* molybdenum interstitial in amorphous SrTiO3, q = 0, cell-to-cell mean: r2SCAN (remark: not checked against measurements; a learned potential made the glass; an electronic state is unsure; a saddle is unconfirmed) Em for migration 10 Å away from the lowest-energy site 3.87 eV
* cobalt interstitial in amorphous Zn2SiO4, q = +2, cell-to-cell mean: r2SCAN (remark: not checked against measurements; a learned potential made the glass) Em for migration 10 Å away from the lowest-energy site 1.85 eV
* extra Co atom in ordinary-density amorphous SiO2 built by bond switching, q = 0, cell-to-cell mean: r²SCAN+rVV10 on r²SCAN geometries (remark: not checked against measurements; the glass is a bond-switching model; an electronic state is unsure) Em for migration 10 Å away from the lowest-energy site 1.29 eV
* interstitial Co in organosilicate glass (SiCOH) with CH2 making up a quarter of the inter-silicon bridges, q = +1, cell-to-cell mean: HSE06 on r²SCAN geometries (remark: not checked against measurements; the glass is a bond-switching model) Em for migration 10 Å away from the lowest-energy site 0.69 eV
* an extra Ag atom in borosilicate glass with four B to 15 Si, charge 0, mean over cells: PBEsol on r²SCAN geometries (remark: not checked against measurements; the glass is a bond-switching model) Em for migration 10 Å away from the lowest-energy site 0.28 eV
* an extra Mo atom in amorphous Ge2As3Se5, charge 0, mean over cells: HSE06 on r²SCAN geometries (remark: not checked against measurements; a learned potential made the glass; charge or spin leaves the guest in some cells; the guest binds to a flaw of the glass in some cells; a lower path may be missing; an electronic state is unsure; a saddle is unconfirmed) Em for migration 10 Å away from the lowest-energy site 2.57 eV
* an extra Mo atom in densified amorphous SiO2, charge 0, mean over cells: r²SCAN+rVV10 on r²SCAN geometries (remark: not checked against measurements; the glass is a bond-switching model) Em for migration 10 Å away from the lowest-energy site 2.38 eV
* nickel interstitial in amorphous MgSiO3, q = 0, cell-to-cell mean: r2SCAN (remark: not checked against measurements; a learned potential made the glass) Em for migration 10 Å away from the lowest-energy site 1.63 eV